orthorhombic LaBiO2Te in Cmcm
functional: r2SCAN+rVV10
ρ: 8.02 g cm⁻³
atomization energy per atom: 5.17 eV per atom

SiS2F12 in R-3
functional: r2SCAN+rVV10
net magnetic moment μ: 0.0 μB/atom

rhombohedral CaBi2O4 in R-3m
functional: a learned potential, on a structure that the potential relaxed and DFT didn't
volume after relaxation with a machine-learning interatomic potential instead of DFT: 15.74 Å³/atom
E_f (MLIP energy and geometry, not DFT-relaxed): -1.544 eV per atom
MLIP energy above competing phases (MLIP-relaxed structure, no DFT relaxation): 290 meV atom⁻¹

OsTe2 in Pa-3
functional: DFT (r2SCAN)
K0: 140 GPa

cubic Mg3CdSe4 in P-43m
functional: r2SCAN+rVV10
largest principal value of the r2SCAN BTE lattice thermal conductivity tensor at 300 K: 8.50 W/mK

arsenopyrite-type rhodium diphosphide, carriers: holes, per-atom: 0.1
functional: DFT-PBEsol
superconducting Tc at 0.1 holes/atom: 7.6 K
superconducting Tc from an anisotropic calculation at a hole concentration of 0.1 per atom: 8.3 K
EPC constant λ for p-type doping of 0.1 holes/atom: 0.69
logarithmically averaged phonon frequency ωln for hole doping of 0.1 per atom: 20.7 meV

monoclinic Cs2Cd3GeSe6 in C2/c, temperature: 300
functional: Boltzmann equation in PET-MAD, on a structure that the potential relaxed and DFT didn't
relative weight of the Wigner coherence term in κ_lat at 300 K (BTE with an ML interatomic potential): 35.12 %
4ph share of the total scattering rate of heat-carrying phonons at 300 K (phonon BTE with an ML potential): 14.8 %
MLIP-BTE mean free path Λ50 at 50% thermal conductivity accumulation at 300 K: 16.0 nm
κL along a at 300 K (MLIP, BTE): 0.45 W/mK
BTE-calculated LTC along the b axis at 300 K using a machine-learning force field (MLFF): 0.44 W/mK
c-axis phonon thermal conductivity κph at T = 300 K (Boltzmann transport equation, MLFF): 0.28 W/mK

orthorhombic Zn3WN4 in Pmn2_1
functional: DFT (r2SCAN)
net magnetic moment μ: 0.0 μB/atom

Li7I6Br in R3
functional: DFT (r2SCAN)
K0: 16 GPa

ScSnSbO6 in P42nm
functional: DFT (r2SCAN)
ρ: 5.91 g cm⁻³
E_hull (compound itself excluded from the hull): 0 meV atom⁻¹
atomization energy per atom: 5.31 eV per atom

monoclinic Sr3Nb4O8Te in P2_1/m
functional: DFT (r2SCAN)
G: 57 GPa
Young's modulus (Y): 148 GPa

orthorhombic LaSiP3 in Pna2_1, temperature: 300
functional: DFT (r2SCAN)
lattice thermal conductivity κL in the c direction at 300 K from the phonon BTE with the r2SCAN functional: 8.37 W/mK